{"compound": "CoSi", "space_group": "P213", "system": "randomly placed B atoms on Si sites, 3.1 per 100 lattice sites, or 6% of the Si sites, begun with parallel moments", "method": "PBEsol", "root-mean-square displacement of the atoms from their lattice sites [Å]": 0.05, "largest principal strain against the perfect crystal at equal volume (in any cell, uncertain by up to 2 points) [%]": 0.3}